First-principles data

With GGA-PBEsol, we obtain for ordered SrMg0.8Zn0.2(101) (space group P4/mmm) (film thickness 4.0 Å) a surface energy per unit area of 0.63 J/m2. Calculations on GaAl2P2Sb(010) (space group Cm) (film thickness 10.0 Å) with HSE06 hybrid DFT yield a surface energy per unit area of 0.73 J/m2. With r2SCAN meta-GGA, we obtain for Ta(0001) (space group P6_3/mmc) (film thickness 13.7 Å) a surface energy per unit area of 3.65 J/m2. When Ta (bcc, Im-3m) is measured, the mean surface energy is 2.8 J/m². With HSE06 hybrid DFT, we obtain for NbW2Mo8(100) (space group C2/m) (film thickness 11.2 Å) (remark: doubtful: it includes the strain energy of another functional's geometry) a surface energy per unit area of 3.87 J/m2. Calculations on V5GaAl2(100) (space group I4/mmm) (film thickness 3.7 Å) with HSE06 hybrid DFT (remark: doubtful: it includes the strain energy of another functional's geometry) yield a surface energy per unit area of 2.19 J/m2. Calculations on La3NiCu3(001) (space group C2/m) (film thickness 14.5 Å) with PET-OMat-S (machine-learned potential) yield a surface energy per unit area of 0.87 J/m2. Calculations on the (001) surface of SrIrO4 (space group C2/c) (10.2 Å film) with r2SCAN meta-GGA yield a surface energy per unit area of 0.46 J/m2. Calculations on the (100) surface of Ni5Al3 (space group Pbam) (4.9 Å film) with MACE-MPA-0 (machine-learned potential) yield a surface energy per unit area of 2.17 J/m2.